First-principles data

## As-substituted diamond (Fd-3m, As/(As+C) = 1.56%, As content 2.8×10²¹ cm⁻³), periodic array of neutral dopants, at the undoped r2SCAN lattice, no spin-orbit coupling
HSE06 on r2SCAN geometries results
remark: not checked against measurements
carrier group velocity at the Fermi surface divided by that of the pristine host band, corrected for the array's zone folding: 0.94
retained spectral weight (unfolded band, Fermi surface): 86 %
As band character at E_F: 10 %
replaced-atom character of the undoped band at the Fermi surface: 1.6 %